First-principles data

- Ba8Ag2Zn (C2/m): r²SCAN V/N 45.7 Å3/atom
- tetragonal tungsten bronze K2CeNb5O15: r2SCAN+U V/N 13.5 Å3/atom